DFT results

formula & space group & functional & mean distance from Ge to its nearest neighbour [Å] & mean distance from Sn to its nearest neighbour [Å] \\
\hline
SnGe$_{2}$Si$_{2}$C & Cm, monoclinic & r²SCAN & 2.196 & 2.233 \\